Computed values

We ran r²SCAN+rVV10 on Mn3Rh4Sb3 (Imm2) and found that its formation energy is -0.51 eV per atom. We ran r2SCAN meta-GGA on CoNi (P63/mmc) and found that its formation energy is 0.02 eV per atom. When TaTeI (R3m) is calculated with r2SCAN meta-GGA, the formation energy is -0.37 eV per atom. When Sc5Rh2Cd5 (F-43m) (no spin) is calculated with r2SCAN meta-GGA, the formation energy is -0.48 eV per atom. We ran r²SCAN+U+rVV10 on K3Fe8F24 (Pm-3m) and found that its formation energy is -2.69 eV per atom. When CaInGe (P63/mmc) is calculated with r2SCAN meta-GGA, the formation energy is -0.53 eV per atom. We ran r2SCAN meta-GGA on zinc metal (P-3m1) and found that its formation energy is 0.01 eV per atom. We ran r²SCAN+rVV10 on GdWO3N (P1) and found that its formation energy is -2.57 eV per atom.